First-principles data

AuLaO2 (No. 13) by optPBE-vdW -> electron effective mass m* 0.52 m0
BaLaNO (No. 160), (0001) in-plane biaxial strain of -2.4%, no out-of-plane cell relaxation by r²SCAN -> electron effective mass m* 0.58 m0
delafossite AgInO2 (No. 166), ε_biax = -2% in the (11-20) plane by r²SCAN -> electron effective mass m* 0.34 m0
AlMg2N4Sb (No. 31), uniaxially strained by +1.5% along [001], zero transverse strain by PBEsol -> electron effective mass m* 0.21 m0